## B3P2N [Cmc21]
MACE-MPA-0 (machine-learned potential) results
ΔHf: -0.30 eV/atom

## Ta2Si3C5 [P3m1]
LAK results
average DOS within approximately ±0.4 eV of the Fermi level: 0.179 states/eV per atom

## rock-salt CsCl [Fm-3m], neutral Cs vacancy, 32-atom cell
r²SCAN results
mean radial displacement of the defect's first coordination shell (positive outward): 0.164 angstrom
maximum host-atom displacement Δr_max: 0.164 angstrom

## MoTaTe4 [P-6m2], neutral Te self-interstitial, 24-atom host supercell, chemical potentials taken from the elemental phases
SevenNet-l3i5 (machine-learned potential) results
remark: doubtful: it includes the strain energy of another functional's geometry
defect formation enthalpy ΔHf: 2.27 eV

## D023 ZrAl3 [I4/mmm], Ta substituting for Zr, 10% Ta
GGA-PBEsol results
cell parameter a: 3.976 angstrom
c-axis length: 17.11 angstrom
avg. dopant–NN distance (12 neighbors): 2.858 angstrom
relative change in volume per atom: -0.952 %

## ordered Zr0.5Ti0.5O2 (100) [Pmma], 5.8-Å-thick slab
rigid-ion Morse (force field) results
γ_surf: 1.58 J/m²

## phoenicochroite (CrPb2O5), neutral missing Pb atom (3-fold site), 32-atom host supercell, chemical potentials taken from the elemental phases
r²SCAN results
defect formation enthalpy ΔHf: 4.25 eV

## RbTiPBr2 [P-6m2], (11-20) surface, 4.2 Å film
r²SCAN results
ionization potential: 3.63 eV

## L12 CoPd3, neutral missing Co atom, 32 atoms per supercell
GGA-PBE results
average DOS within approximately ±0.4 eV of the Fermi level: 1.409 states/eV per atom
near-EF spin polarization: -56.81 %
total spin moment ms of the cell: 22.87 μB
highest spin magnetic moment among all atomic sites: 2.120 μB

## wurtzite CdO (11-20) [P63mc], 7.3-Å-thick slab
LDA results
remark: doubtful: it includes the strain energy of another functional's geometry
γ_surf: 1.17 J/m²
expt.: CdO (Fm-3m): mean surface energy = 0.5 J/m² (rough surface enthalpy from heat of dissolution of powder, heat of solution calorimetry)

## tetragonal LaC2 (110), 14.0-Å-thick slab
LDA results
WF: 2.78 eV

## SbAsP2 [P1], isolated sheet, N = 2 layers
r2SCAN+D3(BJ) results
remark: doubtful
E_vac − E_CBM: 3.55 eV

## ordered Si0.5Ge1.5N2O [P1]
GGA-PBEsol results
remark: doubtful
hole effective mass (harmonic mean over directions): 2.432 m₀

## InGaSb2 [Cm], (010) surface, 8.7 Å film
GGA-PBE results
computed E_gap: 0.00 eV
expt.: bulk Ga0.5In0.5Sb (alloy, F-43m): band gap = 0.43 eV

## TiNbCN [P4/mmm], neutral Ti vacancy, 32-atom cell, from the pure elements
AM05 results
remark: doubtful: it includes the strain energy of another functional's geometry
defect formation enthalpy ΔHf: 4.34 eV

## Fe3Sn (110) [Fm-3m], 8.4-Å-thick slab
r²SCAN results
average DOS within approximately ±0.2 eV of the Fermi level: 0.795 states/eV per atom
near-EF spin polarization: -49.16 %
highest spin magnetic moment among all atomic sites: 2.877 μB

## Ba2SrTi3O9 [P4mm]
GGA-PBE results
computed largest energy gap near the Fermi level: 1.822 eV
computed electronic gap between occupied and empty levels: 1.822 eV

## ZrTi2N3 [Immm], (010) surface, 6.6 Å film
GGA-PBE results
γ_surf: 1.26 J/m²

## SbSI [Pnma]
PET-MAD-S 1.6+D3(BJ) (machine-learned potential) results
ΔHf: -0.54 eV/atom
expt.: SbSI (phase not stated): formation enthalpy = -25.4 kcal/mol, or -0.367 eV/atom (vapour pressure measurement)

## KMgP [Cmme], neutral interstitial H, biaxially strained by -4.5% in the (110) plane (ordered-cell indices), supercell of 24 atoms, chemical potentials of the pure elements
GGA-PBEsol results
defect formation enthalpy ΔHf: 1.47 eV

## LiAg2 [P-3m1]
PET-OMat-S (machine-learned potential) results
volume: 16.9 Å^3/atom

## CuBS2 (110) [I-42d], 7.0-Å-thick slab
HSE results
E_vac − E_CBM: 3.62 eV

## CoIr [P4/mmm]
r²SCAN results
magnetic moment per atom: 0.88 μB per atom

## Sr3HfNb2O9 [Cmmm]
rSCAN results
average DOS within approximately ±0.4 eV of the Fermi level: 0.192 states/eV per atom